Computed values

According to r2SCAN+rVV10, Cs4Co2SeS3F2 (Cm, no. 8) (remark: doubtful: it includes the strain energy of another functional's geometry) has a ΔE_mix vs. P-3m1 Cs2CoS2F and P-3m1 Cs2CoSe2F of 3.674 meV per atom.